Simulation summary

anatase-type TiO<sub>2</sub> doped with 1 Ti-site In and 1 O-site F per 16 formula units, lowest-energy atomic arrangement found, Pmm2 after optimization at zero stress / r2SCAN+rVV10 (remark: not checked against measurements) / shortest lattice constant: 3.786 Å / middle lattice constant: 3.787 Å / longest lattice constant: 9.692 Å / volume per formula unit: 34.74 Å³ / largest displacement from an ideal site: 0.41 Å
A-type lanthanum oxide, chromium incorporated on the lanthanum sublattice (CrLa), total spin moment of 1 μB in the +2 charge state and 2 μB in the +1 charge state / HISS (remark: this method missed its lab check) / transition level above valence band (+2/+1): 1.39 eV / transition level below conduction band (+2/+1): 4.51 eV
cubic germanium in Fd-3m, cubic, 90° Shockley partial dislocation with an Fe interstitial, Burgers vector 1/6⟨112⟩, line along ⟨110⟩, glide plane (111), core structure: glide set, with the double-period reconstruction, one defect per 16.1 Å of line / dielectric-dependent r2SCAN hybrid on r2SCAN geometries (remark: the same calculation in r2SCAN missed its lab check in Si; an electronic state is unsure) / binding energy to the dislocation (positive if they attract, charge +1): 0.41 eV
ordered Hf<sub>0.5</sub>Zr<sub>0.5</sub>O<sub>2</sub> in Pc, monoclinic, carbon incorporated on the oxygen sublattice adjacent to gallium incorporated on the hafnium sublattice (CO–GaHf), polar orthorhombic phase, Hf and Zr in alternate (001) planes, charge 0, spin 1/2, on the O site with 2 Hf and 1 Zr at a mean 2.11 Å, about C1 symmetry, nucleus: Ga with 3 O at 1.83 to 1.97 Å and 1 C at 1.90 Å, part of the defect, 1.9 Å from the atom with the most spin / PBEsol on HSE06 geometries (remark: this charge is never the stable one; the isotropic part lacks core polarization) / isotropic ⁶⁹Ga hyperfine coupling a: -208 MHz / axial ⁶⁹Ga hyperfine coupling b (A∥ = a + 2b): 7.52 MHz